Q: What does DFT (PBEsol) give for the Ag impurity on the (0001) surface of Ru (P6₃/mmc, hexagonal) (unreconstructed vicinal (011̄9) surface with alternating A and B steps, mean terrace width 10.5 Å, Ag adatom attached to the close-packed B step (triangular microfacet), one Ag per 8.1 Å of step length)?
A: The height above the unrelaxed step edge is 0.10 Å, the offset from the unrelaxed step edge towards the lower terrace is 2.37 Å and the shortest Ag-Ru distance is 2.73 Å.

Task: estimate the DFT (PBEsol) result for adsorbed atomic S on the (111) surface of Pt (Fm-3m) (unreconstructed, with the B step (close-packed, with a triangular microfacet), on the vicinal (332) surface with terraces 12.8 Å wide, one S per 8.3 Å of step, with S at the step, bonded to 1 Pt of the step's edge).
Answer: height above the unrelaxed step edge 1.77 Å, offset from the unrelaxed step edge towards the lower terrace 0.94 Å and shortest S-Pt distance 2.11 Å

Task: estimate the DFT (PBEsol) result for the solute Mn on the (111) surface of Cu (Fm-3m) (unreconstructed, with the A step (close-packed, with a square microfacet), on the vicinal (557) surface with terraces 12.4 Å wide, one Mn per 7.6 Å of step, with Mn in place of a top-layer Cu atom at the step's foot).
Answer: height above the unrelaxed step edge -1.93 Å, offset from the unrelaxed step edge towards the lower terrace 1.52 Å and shortest Mn-Cu distance 2.53 Å

Q: What does DFT (PBEsol) give for the solute Co on the (110) surface of Mo (Im-3m) (unreconstructed, with the step along [1-11], on the vicinal (5 4 -1) surface with terraces 11.5 Å wide, one Co per 8.1 Å of step, with Co in place of a step-edge Mo atom)?
A: The height above the unrelaxed step edge is -0.40 Å, the offset from the unrelaxed step edge towards the lower terrace is -0.21 Å and the shortest Co-Mo distance is 2.34 Å.